Computed values

tetragonal Fe-Pt compound Fe₈Pt(100) surface (space group I4/mmm), 8.6 Å thick film
functional: HISS
remark: doubtful: it includes the strain energy of another functional's geometry
surface energy: 1.58 J/m2

monoclinic GaIn₇Se₄Te₄ (space group Pm), bismuth substitutional on tellurium (site 1 of 4), 1 in every 8 substituted
functional: r2SCAN+D3(BJ)
remark: doubtful: the moment doesn't fit the electron count, so bands are partly filled on this k-mesh
net spin moment of the cell: 0.556 μB
largest spin moment on one atom: 0.186 μB